Simulation summary

PBEsol predicts that NiAs-type AlP [#194] (-1.5% biaxial strain in the (11-20) plane) has a V/N of 16 Å³/atom.
PBEsol gives Cd2Zn3S2Te3 [#160] (-1% biaxial strain in the (0001) plane) a V/N of 26 Å³/atom.
rev-vdW-DF2 gives TiMnTe4 [#12] a V/N of 26 Å³/atom.
PBEsol gives Cs2InCl5 [P4/mmm] a V/N of 35 Å³/atom.